Calculated properties

According to r2SCAN, Ca2Ni4GaAs3 (P-4m2, #115) has a partial DOS of Ca 3d states at EF per eV and Ca atom of 0.34, a partial DOS of Ni 3d states at EF per eV and Ni atom of 0.77, a partial DOS of Ga 4s states at EF per eV and Ga atom of 0.073, a partial DOS of Ga 4p states at EF per eV and Ga atom of 0.36, a partial DOS of As 4s states at EF per eV and As atom of 0.041 and a partial DOS of As 4p states at EF per eV and As atom of 0.44.

According to r2SCAN, TiIrPt2 (P4/mmm, #123) has a partial DOS of Ti 3d states at EF per eV and Ti atom of 0.22, a partial DOS of Ir 5d states at EF per eV and Ir atom of 0.78 and a partial DOS of Pt 5d states at EF per eV and Pt atom of 0.61.

At the r2SCAN level, HfRh2Si2 (I4/mmm) shows a partial DOS of Hf 5d states at EF per eV and Hf atom of 0.63, a partial DOS of Rh 4d states at EF per eV and Rh atom of 0.31 and a partial DOS of Si 3p states at EF per eV and Si atom of 0.14.

According to r2SCAN, Pr2Co15Al2 (R-3m, #166) has a partial DOS of Pr 5d states at EF per eV and Pr atom of 0.42, a partial DOS of Co 3d states at EF per eV and Co atom of 0.65 and a partial DOS of Al 3p states at EF per eV and Al atom of 0.27.